Calculated properties

* zinc-blende BP (F-43m): r²SCAN+rVV10//rev-vdW-DF2 (remark: not checked against measurements) harmonic enthalpy of formation at 298 K (from α-boron and black phosphorus) -0.491 eV/atom
* Mn substituting for Si at the (110) twin boundary in MnP-type NiSi, one solute atom per 0.68 nm²: r2SCAN meta-GGA (remark: not checked against measurements; the fracture surfaces are metastable) Rice-Wang change in the work of separation per solute atom (negative if embrittling) (solute at its most stable site on either fracture surface) -0.17 eV, change in the work of separation per area (solute at its most stable site on either fracture surface) -0.04 J/m², free-surface segregation energy from a substitutional site in bulk NiSi (negative if bound) (solute at its most stable site on either fracture surface) -0.88 eV
* amorphous In-Ga oxide (In:Ga = 1:5), O atom (neighbours Ga at 1.93 Å (which has 4 O), Ga at 2.17 Å (6 O), In at 2.19 Å (6 O), In at 2.36 Å (6 O); 2.62 Å from the defect) at an O vacancy holding two H (charge +1; as H2; the missing O was bonded to 3 Ga; nearest metals Ga at 2.2 Å, Ga at 2.2 Å, Ga at 2.5 Å, In at 3.5 Å and Ga at 3.7 Å): r2SCAN meta-GGA (remark: a learned potential made the glass; it may ionize in a larger cell; this form is never the stable one in HSE06) net s spin on the atom (in its PAW sphere) 0.005 electrons, net p spin on the atom (in its PAW sphere) 0.041 electrons
* F/Ge(100), coverage 1.6 F nm⁻², adsorbed on the clean p(2×2) buckled-dimer reconstruction, reaction F(g) → F(surface), cell area 1.28 nm²: RPBE//r²SCAN+rVV10 (remark: r2SCAN+rVV10 missed its lab check on metals) mean reaction energy (from zero up to this coverage) -4.36 eV
* (101) surface of α-cristobalite SiO2 with a single-silanol density of 4.9 nm⁻², C atom (in C10H23MoN3; bonded to 3 H and C; one of 6 alike) of the adsorbed product of the step O-Mo(NtBu)2(NMe2)* + O → O-Mo(NtBu)2(NMeCH2)* + OH (earlier: Mo(NtBu)2(NMe2)2 binds at O-H and loses NMe2 as HNMe2), θ = 0.61 nm⁻²: r²SCAN+rVV10 (remark: the product may have lower forms) bond length C-H 1.09 Å, bond length C-C 1.53 Å, height above the adsorbate-free surface's top heavy atom 1.9 Å
* Mo at the (10-13)[1-210] symmetric tilt grain boundary in hcp Ru, substituting for Ru, 2.25 solute atoms per nm²: r2SCAN meta-GGA shortest Mo-Ru distance 2.70 Å, Bader charge of the Mo solute 0.85 e, expansion normal to the boundary, relative to the clean one 0.02 Å
* gaseous tBuNH2, name: tert-butylamine: r²SCAN-D4//ωB97X-D3(BJ) (remark: this method's mean absolute error is over its lab check's limit) vertical ionization energy 9.00 eV
* single Rh adatom on Si(100)-(2×1), with one OH and one H on each dimer, and every OH on the same side of the row, surface reactions not excluded: HSE06+D3(BJ)//r²SCAN+rVV10 (remark: the same calculation in r2SCAN+rVV10 missed its lab check; may include a change of the surface itself; an atom lies within the surface; it reacts with the surface, and a lower structure may well be missing) binding energy against the free atom (positive if bound) 4.46 eV
* bare InP(110), C atom (bonded to H and 2 C) of intact adsorbed acetylacetone (enol), coverage 0.68 per nm²: r²SCAN on r²SCAN+rVV10 geometries Bader charge of C (ground state) 0.08 e
* amorphous InGaZnO4, O atom (neighbours Ga at 1.83 Å (which has 3 O), Zn at 1.96 Å (4 O), In at 2.02 Å (5 O); 3.1 Å from the defect) at an O vacancy (charge +1; the missing O was bonded to 1 In, 1 Ga and 1 Zn; nearest metals Ga at 1.9 Å, Zn at 2.3 Å, In at 2.5 Å, Zn at 3.2 Å and In at 3.4 Å): LAK on r²SCAN geometries (remark: a learned potential made the glass; it may ionize in a larger cell; this form is never the stable one in HSE06) net s spin on the atom (in its PAW sphere) 0.006 electrons, net p spin on the atom (in its PAW sphere) 0.028 electrons
* asymmetric tilt grain boundary in fcc Cu with tilt axis [111], θ = 38.2° and GB planes (0 1 -1)/(-5 8 -3): r²SCAN + Landauer transport (remark: this method missed its lab check) specific resistance 0.187 fΩ m², mean electron reflection probability (incident from the (0 1 -1) grain) 19.1 %, mean electron reflection probability (incident from the (-5 8 -3) grain) 16.5 %, Landauer conductance per area 0.9491 ×10¹⁵ S/m²
* gas-phase dissociative electron attachment e⁻ + SiBr(OMe) → Si(OMe) + Br⁻: PBE0-D3(BJ)//ωB97X-D3(BJ) (remark: not checked against measurements) thermochemical threshold energy at 0 K 0.68 eV
* Mo(110) with a terrace F coverage of 0.9 nm⁻², etch step *MoO2 + *F → MoO2F(g) (the Mo is an adatom, and takes F from the terrace), cell area 1.12 nm²: RPBE//r²SCAN+rVV10 (remark: not checked against measurements; the open-shell product is less sure) reaction energy (to the separated products) 3.42 eV, desorption energy of the gaseous product 3.18 eV, desorption energy of the gaseous product (from its lowest adsorbed form found) 3.80 eV
* gas-phase reaction W(NtBu)2(NH2)2 → W(NtBu)2(NH2) + NH2: a collision-limit estimate on ωB97M(2)//PBE0-D3(BJ) (remark: not checked against measurements) log10 of an upper bound on the high-pressure rate constant in s⁻¹ (200 °C) -25.5, log10 of an upper bound on the high-pressure rate constant in s⁻¹ (300 °C) -17.9, log10 of an upper bound on the high-pressure rate constant in s⁻¹ (400 °C) -12.5
* a-HfO2 (6.7 OH/nm²), reaction O-H* + HfCp(NMe2)3 → O-Hf(C5H5)(NMe2)2* + HNMe2 (HfCp(NMe2)3 = (cyclopentadienyl)tris(dimethylamido)hafnium) at a full inhibitor layer of butylphosphonic acid (bound by BuPO3H2 + OH* → PC4H10O3* + H2O; 3.3 per nm²), less one molecule per cell,, supercell area of 1.19 nm²: ωB97M-V//r²SCAN+rVV10 (remark: not checked against measurements; from a constrained structure, not a true saddle; one patch of a glass that a learned potential made) transition-state energy (relative to the separated reactants) -1.36 eV, activation barrier (from the adsorbed state) -0.04 eV, shift of the transition-state energy by the inhibitor (inhibited less uninhibited surface, each at its best site) 0.44 eV
* β-Si3N4 (P63/m), interstitial Si, charge -2: r2SCAN meta-GGA Bader charge of Si (one atom 0.0 Å from the defect's centre) -0.62 e, Bader charge of N (one atom 2.2 Å from the defect's centre) -2.28 e, Bader charge of Si (mean over 2 atoms 2.4 Å from the defect's centre, the lower in value of 2 sorts there) 2.76 e, Bader charge of Si (one atom 2.4 Å from the defect's centre, the higher in value of 2 sorts there) 2.87 e, Bader charge of N (one atom 2.5 Å from the defect's centre) -2.28 e, Bader charge of Si (one atom 2.6 Å from the defect's centre) 3.05 e
* bare Cu(111) versus amorphous SiO2 with 4.1 OH per nm², initial uptake of Hf(NO3)4 with no inhibitor, precursor at 10 Pa: transition-state theory on optB88-vdW//r²SCAN+rVV10 (no better than guessing on published processes) (remark: r2SCAN+rVV10 missed its lab check on sticking probabilities; first steps on ideal surfaces, not a film's selectivity; one patch of a glass that a learned potential made; the slab has a lower form; this approach missed its lab check on selectivity; uptake on Cu(111) may be too high) log10 of the uptake rate on Cu(111) over that on SiO2 (250 °C) 2.4, log10 of the uptake rate on Cu(111) over that on SiO2 (350 °C) 3.0
* F on O's site in amorphous In-Zn oxide (In:Zn = 1:5), at an O site originally bonded to Zn at 2.00 Å, Zn at 2.11 Å, In at 2.15 Å, In at 2.21 Å: HSE06 hybrid DFT (remark: a learned potential made the glass; not checked against measurements; one site in one model; in a larger cell the conduction band may take its electrons) transition level below conduction band (+1/-1) -0.80 eV
* a free-standing (110) film of 4 cation layers cut from tetragonal (P42/nmc) Hf0.5Zr0.5O2, indexed on a 3.6 × 3.6 × 5.2 Å cell, Hf and Zr in alternate planes, in-plane lattice relaxed, with areas as cut, bare, held to its symmetry: HSE06 on r²SCAN+rVV10 geometries (remark: not checked against measurements; keeps its phase only while its symmetry is held; the k-mesh can miss a band edge) ionisation energy (mean of both faces) 8.36 eV, electron affinity (mean of both faces) 3.78 eV, calculated band gap (counting any surface states) 4.58 eV
* free-standing ZrO2 slab (parent phase: polar orthorhombic Pca21, orientation: (011), cation layers: 8), polar axis ∥ c, biaxial strain ε = +3%, 1 × (OH⁻ on the +P face, H⁺ on the −P face) added per 40 Å² surface cell: LDA on r²SCAN+rVV10 geometries (remark: not checked against measurements; sensitive to the arrangement of H) vacuum level at the polarization's positive face minus that at its negative face 1.49 eV
* amorphous Ga2O3, O atom (neighbours Ga at 1.86 Å (which has 3 O), Ga at 1.88 Å (5 O), Ga at 1.91 Å (4 O); 2.6 Å from the defect) at an O vacancy holding one H (charge 0; as H on metal; the missing O was bonded to 3 Ga; nearest metals Ga at 1.9 Å, Ga at 2.0 Å, Ga at 3.0 Å, Ga at 3.0 Å and Ga at 3.0 Å): LAK on r²SCAN geometries (remark: a learned potential made the glass; this form is never the stable one in HSE06) net s spin on the atom (in its PAW sphere) 0.011 electrons, net p spin on the atom (in its PAW sphere) 0.059 electrons
* one Mn atom on free-standing monolayer 1H-MoSe2 with a vacancy of one Mo and three of its Se neighbours (cut from the upper face): RPBE on r²SCAN+rVV10 geometries (remark: the same calculation in r2SCAN+rVV10 missed its lab check; the top is a crossing of two electronic states) energy relative to the free atom (at the transition state for passing through) -3.74 eV, energy relative to an adatom on the pristine sheet (at the transition state for passing through) -3.57 eV
* TaSi2 (P6222), sodium replacing tantalum, element-rich limits at μi = μi(pure element) or where a vacancy formation energy reaches zero, other compounds neglected: optB86b-vdW on r²SCAN geometries (remark: not checked against measurements) solution energy (Ta-rich, Na from bulk Na) 3.58 eV, solution energy (Si-rich, Na from bulk Na) 2.22 eV
* Pca2_1 ZrO2:(Y,Ga) with 6.25% Y and 6.25% Ga on the cation sublattice and 3.12% charge-compensating V_O on the O sublattice, zero stress, one Zr28Y2Ga2O62 SQS supercell, coherent switching, oxygen moving across the cation planes, Pbcm pathway: r2SCAN meta-GGA (remark: the same calculation in r2SCAN+rVV10 missed its lab check; real films switch at far lower fields) intrinsic coercive field from the path's steepest slope (forward) 14.8 MV/cm, intrinsic coercive field from the path's steepest slope (backward) 11.8 MV/cm
* gas-phase dissociative ionization e⁻ + EtOH → CH2OH + CH3⁺ + 2 e⁻, parent molecule: ethanol: CCSD(T)//ωB97X-D3(BJ) thermochemical threshold energy at 0 K 13.48 eV
* fluorinated α-Al2O3(0001), with 15.3 bridging F per nm², 1.37 nm² cell: HSE06//r²SCAN+rVV10 highest occupied level of the slab (relative to vacuum) -10.19 eV, lowest unoccupied level of the slab (relative to vacuum) -1.50 eV
* amorphous indium-hafnium-zinc oxide with a cation ratio of In:Hf:Zn = 3:1:2: DD-PBE0 (remark: a learned potential made the glass; not checked against measurements) electronic dielectric constant 3.99
* sulfur-doped InAs (F-43m) with a dopant concentration of 2.8×10²⁰ atoms/cm³ (1.56% of the arsenic replaced), periodically arranged neutral impurities, cell dimensions from r2SCAN+rVV10 for the undoped crystal, no spin-orbit interaction: TASK on r²SCAN geometries (remark: not checked against measurements) shift of the valence band edge on doping (aligned at the host's cores) -0.033 eV, spectral weight kept by the valence band edge 98 %, share of the valence band edge on S 0.4 %, shift of the conduction band edge on doping (aligned at the host's cores) -0.060 eV, spectral weight kept by the conduction band edge 99 %, share of the conduction band edge on S 0.9 %
* parallel bilayer of SnSe2 midway between AbC AbC and AbC BcA stacking, stacking sequence read from the bottom up, capital letters denote anions: r²SCAN+rVV10 (remark: not checked against measurements) energy relative to AbC AbC stacking 25.37 meV per unit cell, interlayer spacing between the facing atomic planes 3.289 Å
* zinc-blende SiGe (F-43m), vacancy of Si next to interstitial H, an ordered alloy, charge 0, spin 1/2, about Cs symmetry, nucleus: Ge with 3 Si at 2.40 to 2.50 Å and 1 H at 2.75 Å, 3.71 Å from the atom with the most spin, mean of 2 alike: DD-PBE0 on HSE06 geometries (remark: rough, as it's sensitive to the k-mesh; the isotropic part lacks core polarization) isotropic ⁷³Ge hyperfine coupling a -22.2 MHz, axial ⁷³Ge hyperfine coupling b (A∥ = a + 2b) -1.42 MHz
* amorphous In-Ga-Zn oxide (In:Ga:Zn = 2:1:2), In atom (bonded to 5 O; 3.74 Å from the defect) at an O vacancy (charge +2; the missing O was bonded to 1 In, 1 Ga and 1 Zn; nearest metals Zn at 2.3 Å, Ga at 2.7 Å, In at 3.0 Å, In at 3.1 Å and Ga at 3.4 Å): HSE06 on r²SCAN geometries (remark: such values missed their lab check, which had only other elements; a learned potential made the glass) quadrupole coupling C_Q of ¹¹⁵In 284 MHz
* surface reaction MoO(OH)Cl2_ads → MoOCl2_ads + OH_ads on Mo5Si3(110), Si termination: harmonic transition-state theory on optB88-vdW//rev-vdW-DF2 (remark: the same calculation in rev-vdW-DF2 missed its lab check on barriers; a bond is so stretched that an adsorbate may be little more than its pieces; the barrier may be far too high, as the path may not begin at the reactant's lowest pose; no saddle, as the path falls straight to the products) log10 of the forward rate constant in s⁻¹ (200 °C) 6.7, log10 of the forward rate constant in s⁻¹ (300 °C) 7.6, log10 of the forward rate constant in s⁻¹ (400 °C) 8.3